| formula | case | theory | remark | result |
|---|---|---|---|---|
| amorphous 1:4:1 indium-gallium-zinc oxide | Ga atom (bonded to 4 O; 3.74 Å from the defect) at an O vacancy (charge +2; the missing O was bonded to 2 Ga and 1 Zn; nearest metals Zn at 2.0 Å, Ga at 2.3 Å, Ga at 2.6 Å, In at 3.0 Å and Ga at 3.7 Å) | DFT-r2SCAN | such values missed their lab check; a learned potential made the glass; includes a lasting rearrangement of the glass | C_Q(⁷¹Ga) 27.1 MHz; electric-field-gradient (EFG) asymmetry η 0.18 |
| a-Ga-Zn-O (cation ratio Ga:Zn = 2:1) | Ga atom (bonded to 4 O; 2.34 Å from the defect) at interstitial H (charge -1; as H on metal; nearest metals Ga at 1.6 Å, Zn at 2.1 Å, Ga at 2.3 Å, Ga at 2.9 Å and Ga at 3.1 Å) | HSE06 on r2SCAN geometries | such values missed their lab check; a learned potential made the glass; usually not the lowest form at this charge; includes a lasting rearrangement of the glass | C_Q(⁷¹Ga) 23.8 MHz |
| a-Ga2O3 | Ga atom (bonded to 4 O; 2.60 Å from the defect) at an O vacancy holding two H (charge 0; as two H on metals; the missing O was bonded to 3 Ga; nearest metals Ga at 1.9 Å, Ga at 2.2 Å, Ga at 2.6 Å, Ga at 2.7 Å and Ga at 2.9 Å) | LAK on r2SCAN geometries | such values missed their lab check; a learned potential made the glass; the sign means little, as η is near 1 | C_Q(⁷¹Ga) 30.9 MHz |
| a-In-Ga-O (cation ratio In:Ga = 1:5) | Ga atom (bonded to 5 O; to 4 O without the defect; 2.46 Å from the defect) at interstitial H (charge -1; as H on metal; nearest metals In at 1.8 Å, Ga at 2.5 Å, Ga at 2.7 Å, Ga at 2.9 Å and Ga at 3.0 Å) | LAK on r2SCAN geometries | such values missed their lab check; a learned potential made the glass; usually not the lowest form at this charge | C_Q(⁷¹Ga) -21.0 MHz |
| amorphous Ga-Zn oxide (Ga:Zn = 5:1) | Ga atom (bonded to 3 O and 1 H; to 4 O without the defect; 1.73 Å from the defect) at an O vacancy holding one H (charge +1; as H on metal; the missing O was bonded to 3 Ga; nearest metals Ga at 1.6 Å, Ga at 1.9 Å, Ga at 3.0 Å, Ga at 3.2 Å and Ga at 3.6 Å) | HSE06 on r2SCAN geometries | such values missed their lab check; a learned potential made the glass; includes a lasting rearrangement of the glass | C_Q(⁷¹Ga) -33.8 MHz |
| amorphous Ga-Zn oxide (Ga:Zn = 1:1) | Ga atom (bonded to 5 O; 2.49 Å from the defect) at interstitial H (charge -1; as a hydroxyl; nearest metals Zn at 2.4 Å, Ga at 2.5 Å, Ga at 2.6 Å, Zn at 2.7 Å and Ga at 3.0 Å) | DFT-r2SCAN | such values missed their lab check; a learned potential made the glass; metals trap two of the electrons; includes a lasting rearrangement of the glass; the sign means little, as η is near 1 | C_Q(⁷¹Ga) 14.7 MHz; electric-field-gradient (EFG) asymmetry η 0.91 |